Computed values

HSE06 run on C (space group Fd-3m), Be on C's site next to Ge on C's site, in its lowest form at each charge finished: (0/-1) charge transition level above the VBM at -1.5% hydrostatic volume change = 3.797 eV, (0/-1) charge transition level above the VBM at +1.5% hydrostatic volume change = 3.609 eV, Ev-referenced 0/-1 charge-state transition energy at -2% biaxial strain in the (001) plane, most favourable orientation = 3.796 eV, Ev-referenced 0/-1 charge-state transition energy at +2% biaxial strain in the (001) plane, most favourable orientation = 3.250 eV, (0/-1) charge transition level above the VBM at -1% strain under uniaxial stress along [110], most favorable defect orientation = 3.763 eV, (0/-1) charge transition level above the VBM at +1% strain under uniaxial stress along [110], most favorable defect orientation = 3.636 eV
HSE06 run on zincblende SiGe (space group F-43m, cubic), W_Si center, ordered alloy, lowest-energy configuration for each charge state (remark: the same atoms are lower as another defect; the spin is unsure; not checked against measurements) finished: (0/-1) charge transition level above the VBM at -1.5% hydrostatic volume change = 1.044 eV, (0/-1) charge transition level above the VBM at +1.5% hydrostatic volume change = 1.055 eV, (0/-1) charge transition level above the VBM at -1% strain under uniaxial stress along [110], most favorable defect orientation = 0.965 eV, (0/-1) charge transition level above the VBM at +1% strain under uniaxial stress along [110], most favorable defect orientation = 1.003 eV
HSE06 run on θ-Al2O3, Mg_Al–Mg_Al, global-minimum configuration found for each charge state (remark: the supercell may bias an open shell's anisotropy; its two charges lie on unlike sites or axes; not checked against measurements) finished: (+1/0) charge transition level above the VBM at -1.5% hydrostatic volume change = 0.497 eV, (+1/0) charge transition level above the VBM at +1.5% hydrostatic volume change = 0.548 eV, Fermi level above EV at which the stable charge state changes between +1 and 0, with -2% biaxial strain in the (001) plane = 0.364 eV, defect level E(+1/0) − Ev, uniaxially stressed along [100] to -1% strain = 0.436 eV, defect level E(+1/0) − Ev, uniaxially stressed along [100] to +1% strain = 0.617 eV
HSE06 run on ZrHfO4 (space group Pc, monoclinic), F_O–Ti_Hf, ordered alloy, lowest-energy configuration for each charge state (remark: the supercell may bias an open shell's anisotropy; not checked against measurements) finished: (0/-1) charge transition level above the VBM at -1.5% hydrostatic volume change = 4.916 eV, (0/-1) charge transition level above the VBM at +1.5% hydrostatic volume change = 4.778 eV, Fermi level above EV at which the stable charge state changes between 0 and -1, with -2% biaxial strain in the (001) plane = 4.947 eV, Fermi level above EV at which the stable charge state changes between 0 and -1, with +2% biaxial strain in the (001) plane = 4.797 eV, defect level E(0/-1) − Ev, uniaxially stressed along [100] to -1% strain = 4.831 eV, defect level E(0/-1) − Ev, uniaxially stressed along [100] to +1% strain = 4.852 eV
HSE06 run on cubic CaF2, Na_Ca–Na_Ca, global-minimum configuration found for each charge state (remark: the spin is unsure; the supercell may bias an open shell's anisotropy; not checked against measurements) finished: (+1/0) charge transition level above the VBM at -1.5% hydrostatic volume change = 0.678 eV, (+1/0) charge transition level above the VBM at +1.5% hydrostatic volume change = 0.716 eV, Ev-referenced +1/0 charge-state transition energy at -2% biaxial strain in the (001) plane, most favourable orientation = 0.666 eV, Ev-referenced +1/0 charge-state transition energy at +2% biaxial strain in the (001) plane, most favourable orientation = 0.736 eV, (+1/0) charge transition level above the VBM at -1% strain under uniaxial stress along [110], most favorable defect orientation = 0.696 eV, (+1/0) charge transition level above the VBM at +1% strain under uniaxial stress along [110], most favorable defect orientation = 0.704 eV
HSE06 run on GaAs, Ta_Ga center, global-minimum configuration found for each charge state finished: (+1/0) charge transition level above the VBM at -1.5% hydrostatic volume change = 0.559 eV, (+1/0) charge transition level above the VBM at +1.5% hydrostatic volume change = 0.573 eV, Ev-referenced +1/0 charge-state transition energy at -2% biaxial strain in the (001) plane, most favourable orientation = 0.521 eV, Ev-referenced +1/0 charge-state transition energy at +2% biaxial strain in the (001) plane, most favourable orientation = 0.475 eV, (+1/0) charge transition level above the VBM at -1% strain under uniaxial stress along [110], most favorable defect orientation = 0.516 eV, (+1/0) charge transition level above the VBM at +1% strain under uniaxial stress along [110], most favorable defect orientation = 0.542 eV
HSE06 run on 4H-SiC, Al_Si–C_Si, global-minimum configuration found for each charge state (remark: not checked against measurements) finished: (0/-1) charge transition level above the VBM at -1.5% hydrostatic volume change = 0.441 eV, (0/-1) charge transition level above the VBM at +1.5% hydrostatic volume change = 0.442 eV, Fermi level above EV at which the stable charge state changes between 0 and -1, with -2% biaxial strain in the (001) plane = 0.415 eV, Fermi level above EV at which the stable charge state changes between 0 and -1, with +2% biaxial strain in the (001) plane = 0.336 eV, (0/-1) charge transition level above the VBM at -1% strain under uniaxial stress along [100], most favorable defect orientation = 0.413 eV, (0/-1) charge transition level above the VBM at +1% strain under uniaxial stress along [100], most favorable defect orientation = 0.403 eV
HSE06 run on GaN, Ge_Ga–Li_Ga, global-minimum configuration found for each charge state (remark: not checked against measurements) finished: (0/-1) charge transition level above the VBM at -1.5% hydrostatic volume change = 0.802 eV, (0/-1) charge transition level above the VBM at +1.5% hydrostatic volume change = 0.853 eV, Fermi level above EV at which the stable charge state changes between 0 and -1, with -2% biaxial strain in the (001) plane = 0.655 eV, Fermi level above EV at which the stable charge state changes between 0 and -1, with +2% biaxial strain in the (001) plane = 0.832 eV, (0/-1) charge transition level above the VBM at -1% strain under uniaxial stress along [100], most favorable defect orientation = 0.764 eV, (0/-1) charge transition level above the VBM at +1% strain under uniaxial stress along [100], most favorable defect orientation = 0.818 eV
HSE06 run on ZnTe, Bi_Zn center, global-minimum configuration found for each charge state (remark: not checked against measurements) finished: (+1/0) charge transition level above the VBM at -1.5% hydrostatic volume change = 1.546 eV, (+1/0) charge transition level above the VBM at +1.5% hydrostatic volume change = 1.583 eV, Ev-referenced +1/0 charge-state transition energy at -2% biaxial strain in the (001) plane, most favourable orientation = 1.472 eV, Ev-referenced +1/0 charge-state transition energy at +2% biaxial strain in the (001) plane, most favourable orientation = 1.480 eV, (+1/0) charge transition level above the VBM at -1% strain under uniaxial stress along [110], most favorable defect orientation = 1.503 eV, (+1/0) charge transition level above the VBM at +1% strain under uniaxial stress along [110], most favorable defect orientation = 1.539 eV
HSE06 run on α-quartz SiO2, C_O–Ge_Si, global-minimum configuration found for each charge state (remark: the supercell may bias an open shell's anisotropy; its two charges lie on unlike sites or axes; not checked against measurements) finished: (-1/-2) charge transition level above the VBM at -1.5% hydrostatic volume change = 5.691 eV, (-1/-2) charge transition level above the VBM at +1.5% hydrostatic volume change = 5.709 eV, Fermi level above EV at which the stable charge state changes between -1 and -2, with -2% biaxial strain in the (001) plane = 5.677 eV, Fermi level above EV at which the stable charge state changes between -1 and -2, with +2% biaxial strain in the (001) plane = 5.712 eV, (-1/-2) charge transition level above the VBM at -1% strain under uniaxial stress along [100], most favorable defect orientation = 5.670 eV, (-1/-2) charge transition level above the VBM at +1% strain under uniaxial stress along [100], most favorable defect orientation = 5.692 eV
HSE06 run on β-Ga2O3 (space group C2/m), S on O's site next to a vacancy of O, in its lowest form at each charge (remark: the pair may not be bound; its two charges lie on unlike sites or axes; not checked against measurements) finished: (+4/+2) charge transition level above the VBM at -1.5% hydrostatic volume change = 1.117 eV, (+4/+2) charge transition level above the VBM at +1.5% hydrostatic volume change = 1.133 eV, Fermi level above EV at which the stable charge state changes between +4 and +2, with -2% biaxial strain in the (001) plane = 1.173 eV, Fermi level above EV at which the stable charge state changes between +4 and +2, with +2% biaxial strain in the (001) plane = 0.951 eV, defect level E(+4/+2) − Ev, uniaxially stressed along [100] to -1% strain = 1.144 eV, defect level E(+4/+2) − Ev, uniaxially stressed along [100] to +1% strain = 1.100 eV
HSE06 run on monoclinic HfO2, N_O–Sn_Hf, global-minimum configuration found for each charge state (remark: the supercell may bias an open shell's anisotropy; its two charges lie on unlike sites or axes; not checked against measurements) finished: (+2/+1) charge transition level above the VBM at -1.5% hydrostatic volume change = 1.685 eV, (+2/+1) charge transition level above the VBM at +1.5% hydrostatic volume change = 1.700 eV, Fermi level above EV at which the stable charge state changes between +2 and +1, with -2% biaxial strain in the (001) plane = 1.682 eV, defect level E(+2/+1) − Ev, uniaxially stressed along [100] to -1% strain = 1.702 eV, defect level E(+2/+1) − Ev, uniaxially stressed along [100] to +1% strain = 1.672 eV
HSE06 run on Ge, Bi_Ge–V_Ge, global-minimum configuration found for each charge state (remark: the spin is unsure) finished: (0/-1) charge transition level above the VBM at -1.5% hydrostatic volume change = 0.164 eV, (0/-1) charge transition level above the VBM at +1.5% hydrostatic volume change = 0.178 eV, Ev-referenced 0/-1 charge-state transition energy at -2% biaxial strain in the (001) plane, most favourable orientation = 0.212 eV, Ev-referenced 0/-1 charge-state transition energy at +2% biaxial strain in the (001) plane, most favourable orientation = 0.049 eV, (0/-1) charge transition level above the VBM at +1% strain under uniaxial stress along [110], most favorable defect orientation = 0.138 eV